First-principles data

| compound | symmetry | case | functional | remark | result |
|---|---|---|---|---|---|
| TiSi<sub>3</sub>O<sub>8</sub> | P2/m | (001) in-plane biaxial strain of +1.5% | optB88-vdW | - | m<sub>h</sub>* (harmonic average over directions) 1.568 m_e; strain energy per atom 5.463 meV per atom; mean biaxial stress (tension positive) 6.593 GPa |
| elpasolite cesium sodium scandium chloride | - | (001) in-plane biaxial strain of +2% | DFT-LDA | doubtful | m<sub>h</sub>* (harmonic average over directions) 1.504 m_e |
| ZrSiC2 | P3m1 | +1.5% biaxial strain in the (0001) plane | DFT (PBEsol) | - | m<sub>h</sub>* (harmonic average over directions) 0.440 m_e; strain energy per atom 4.749 meV per atom; mean biaxial stress (tension positive) 3.986 GPa |
| BaTiS4 | C2/c | +1% biaxial strain in the (100) plane | WC | doubtful | m<sub>h</sub>* (harmonic average over directions) 1.075 m_e |
| CuGe<sub>2</sub>O<sub>5</sub> | P-1 | - | DFT (PBEsol) | doubtful: the gap is so narrow that the bands may be inverted | m<sub>h</sub>* (harmonic average over directions) 2.358 m_e |
| Be2HgZn2Se5 | R3m | +1.5% uniaxial strain along [11-20] | EV93 | - | m<sub>h</sub>* (harmonic average over directions) 0.548 m_e |
| ZnSc<sub>4</sub>As<sub>4</sub>S | R3m | uniaxial strain ∥ [11-20]: -1.5%, transverse dimensions constant | DFT (PBEsol) | - | m<sub>h</sub>* (harmonic average over directions) 1.832 m_e; strain energy per atom 1.325 meV per atom; stress along the uniaxial loading direction (positive for tension) -0.979 GPa |
| C<sub>17</sub>H<sub>22</sub>B<sub>10</sub> | P-1 | external pressure of 0.5 GPa | r2SCAN+D3(BJ)-ATM | doubtful: the cell isn't fully relaxed | m<sub>h</sub>* (harmonic average over directions) 4.440 m_e |
| BeNa<sub>2</sub>GeO<sub>4</sub> | I-4 | - | DFT (PBEsol) | - | m<sub>h</sub>* (harmonic average over directions) 2.044 m_e |
| LiNbS<sub>2</sub> | P-6m2 | - | vdW-DF-C09 | - | m<sub>h</sub>* (harmonic average over directions) 0.700 m_e; shear modulus (VRH average) 31.40 GPa; aggregate Young's modulus Y (VRH) 84.09 GPa; C<sub>11</sub> 190.0 GPa; C<sub>12</sub> 47.00 GPa |
| Hg<sub>2</sub>InAlCl<sub>4</sub> | Cm | - | AM05 | doubtful: it relaxed to a cell whose proportions differ from the given one's by over 8% | m<sub>h</sub>* (harmonic average over directions) 0.268 m_e |
| CdI2-type silicon(IV) sulfide | - | external pressure of 2 GPa | r2SCAN+D3(BJ) | doubtful | m<sub>h</sub>* (harmonic average over directions) 0.585 m_e |
| InAlO<sub>3</sub> | R3c | (0001) in-plane biaxial strain of -1% | optB88-vdW | - | m<sub>h</sub>* (harmonic average over directions) 2.309 m_e |
| Ag<sub>2</sub>CdSiS<sub>3</sub>Te | Pc | - | r2SCAN meta-GGA | - | m<sub>h</sub>* (harmonic average over directions) 0.802 m_e; energy difference ΔE with respect to the Cm ordered configuration -5.167 meV per atom |
| ZrSn<sub>2</sub>PtS<sub>8</sub> | P3m1 | under uniaxial strain of +3% in the [1-100] direction | rev-vdW-DF2 | - | m<sub>h</sub>* (harmonic average over directions) 1.641 m_e; strain energy per atom 7.316 meV per atom; stress along the uniaxial loading direction (positive for tension) 3.651 GPa |
| Sr4ZnO5 | I4 | - | AM05 | doubtful | m<sub>h</sub>* (harmonic average over directions) 1.470 m_e |
| In<sub>2</sub>GaSe<sub>2</sub>S | P3m1 | sheared by +2.4% between the [1-100] and [0001] axes | rev-vdW-DF2 | - | m<sub>h</sub>* (harmonic average over directions) 0.122 m_e; strain energy per atom 0.528 meV per atom; τ 0.271 GPa |
| Sr<sub>3</sub>Al<sub>2</sub>O<sub>6</sub> (tristrontium aluminate) | I4/mmm | (100) in-plane biaxial strain of -2.4% | DFT-LDA | - | m<sub>h</sub>* (harmonic average over directions) 1.058 m_e |
| C<sub>16</sub>F<sub>8</sub>I<sub>2</sub> | P2<sub>1</sub>/c | external pressure of 2 GPa | r2SCAN+D3(BJ)-ATM | - | m<sub>h</sub>* (harmonic average over directions) 2.709 m_e |
| C18H8N4O2 | C2/m | at 4 GPa | r2SCAN+D3(BJ) | - | m<sub>h</sub>* (harmonic average over directions) 1.612 m_e |
| 2H-YCuO<sub>2</sub> | - | (10-10) in-plane biaxial strain of +1.2% | r2SCAN meta-GGA | doubtful | m<sub>h</sub>* (harmonic average over directions) 4.232 m_e |
| Mg6SSeTe4 | P3m1 | +3.38% shear strain between [0001] and [11-20] | PBEsol+D3 | - | m<sub>h</sub>* (harmonic average over directions) 0.547 m_e |
| Ca<sub>2</sub>HfO<sub>4</sub> | I4/mmm | - | DFT (PBEsol) | - | m<sub>h</sub>* (harmonic average over directions) 1.357 m_e |
| KBe<sub>2</sub>BO<sub>3</sub>H<sub>2</sub> | R32 | at the lattice parameters of KBe<sub>2</sub>BO<sub>3</sub>F<sub>2</sub> | SCAN | - | m<sub>h</sub>* (harmonic average over directions) 2.018 m_e |